crystal & symmetry & system & functional & remark & result \\
\hline
the gas-phase reaction Sc(NMe2)3 → Sc(NMe2)2 + NMe2 & - & - & a collision-limit estimate on ωB97M(2)//PBE0-D3(BJ) & not checked against measurements & log10 of an upper bound on the high-pressure rate constant in s⁻¹ (200 °C) -19.8; log10 of an upper bound on the high-pressure rate constant in s⁻¹ (300 °C) -12.9; log10 of an upper bound on the high-pressure rate constant in s⁻¹ (400 °C) -8.0 \\
CTa & Fm-3m, cubic & N hopping between interstitial positions, exposed to N₂ at 1 bar, extrapolated from infinite dilution, ignoring compound formation & r2SCAN + harmonic transition-state theory & not checked against measurements & log10 of the permeability in atoms/(m s) (100 °C) -49.4; log10 of the permeability in atoms/(m s) (400 °C) -19.3; log10 of the permeability in atoms/(m s) (800 °C) -5.3 \\
pristine p(2×2)-reconstructed Si(100) with buckled dimers & - & surface Si atom (bonded to 3 Si, and to Si of the adsorbate; 0.4 Å below the adsorbate-free surface's top heavy atom; one of 2 alike) beside reacted SiCl2 (split into ClSi (on Si) and Cl (on Si)), at a coverage of 0.85/nm² & HSE06 ΔSCF on r2SCAN+rVV10 geometries & its lab check passed, but had no case like this; other products may be lower & core-level Si 2p3/2 binding energy (from the vacuum level of the adsorbate-free surface, calibrated to one measured line) 104.63 eV; core-level Si 2p3/2 binding-energy shift (relative to the substrate's own line) 0.34 eV \\
shorted MIM structure with rhodium-terminated RhAl(001) plates and a (001)-oriented P4mm PbTiO₃ insulator & - & 16 cation planes thick, ending in TiO2 below and PbO above, CsCl-type RhAl strained to fit the film, abrupt single-domain model, polarized away from the top interface & PBEsol with a finer k-mesh on r2SCAN+rVV10 geometries & the same calculation in HSE06 missed its lab check; the electrode is strained by up to 7.8%; carriers spilled into the film in r2SCAN+rVV10, so barriers and fields reflect a pinned band edge, not the interface & electron barrier (interface that the polarization points away from) 0.68 eV; electron barrier (interface that the polarization points toward) -0.27 eV; hole barrier (interface that the polarization points away from) 0.96 eV; hole barrier (interface that the polarization points toward) 1.91 eV \\
Si dopant on the Hf site at the 180° (010) domain wall in orthorhombic Pca2_1 HfO₂ & - & locally Pbca wall with tetragonal-mode reversal but no polar-layer shift, one q = 0 defect per 106 Å² of wall, located at (0, 0, 0) in the non-polar parent cell & LDA on r2SCAN+rVV10 geometries & not checked against measurements & binding energy to the wall (positive if they attract) 0.008 eV; size of its energy difference between the two domains 0.000 eV \\
gaseous WO(NMe2)⁻ & - & triplet, anion of: (dimethylamido)oxotungsten & ωB97X-D3(BJ) & a ground state's spin is unsure & zero-point energy 2.274 eV \\
aqueous cleavage of the As-O bond of As(OH)2-OAs(OH)2 (a cluster model of the native oxide of a III-V compound of As) by H3PO4 & - & reactants plus 3 explicit H2O, etchant conc. 1 M, direct non-adduct route & ωB97M-V/SMD//B3LYP-D4 & this method missed its lab check & electronic energy of the reactant complex relative to the separated reactants -40.4 kJ/mol; electronic energy of the transition state relative to the separated reactants (As-O forms and As-O breaks) 7.6 kJ/mol; electronic energy of the product complex relative to the separated reactants -48.9 kJ/mol \\
ordered Ge₀.₂₅Si₀.₇₅ & P-4m2, tetragonal & Au_Ge, ordered alloy & DFT-HSE06 & this method missed its lab check on levels & zero phonon line (hole capture at charge -1) 0.55 eV; relaxation energy (hole capture at charge -1) 0.13 eV; mean phonon energy (hole capture at charge -1) 31 meV; lower bound on the Huang Rhys factor (hole capture at charge -1) 4.0; classical barrier to nonradiative capture (hole capture at charge -1) 0.35 eV; emission peak if radiative (hole capture at charge -1) 0.42 eV \\
5-layer stack of WSe2 in AbA BcB CaC AcA CaC stacking & - & atomic planes listed from the bottom, A/B/C for anions and a/b/c for cations & r2SCAN+rVV10 & not checked against measurements & interlayer binding energy (per interface) 22.21 meV/Å²; electrostatic potential step (vacuum above minus below) -96.4 mV; out-of-plane 2D polarization (positive upward) -0.854 pC/m \\
gaseous CuCp(CO)⁻ & - & doublet, anion of: carbonyl(cyclopentadienyl)copper & ωB97X-D3(BJ) & the ion is at best metastable & zero-point energy 2.393 eV \\
MgO & Fm-3m, cubic & fully relaxed (110)[001] shear deformation & DFT-r2SCAN & - & distance between the Mg-O neighbours that the load stretches most (at 17.5% shear strain) 2.122 Å; distance between the Mg-O neighbours that the load stretches most (at 21% shear strain) 2.134 Å; distance between the Mg-O neighbours that the load stretches most (at 24.5% shear strain) 2.150 Å; distance between the Mg-O neighbours that the load stretches most (at 28% shear strain) 2.172 Å \\
the reaction O2* → 2 O* on Rh(111) precovered with 1.3 acac per nm² & - & 1.57 nm² cell, acac: acetylacetonate & harmonic transition-state theory on r2SCAN+rVV10//rev-vdW-DF2 & the same calculation in rev-vdW-DF2 missed its lab check on clean surfaces' barriers; any barrier to entering the layer is left out; the slab's lower magnetic state isn't used & log10 of the reaction probability per collision from the gas (300 °C, if the layer doesn't block it) 0.0 \\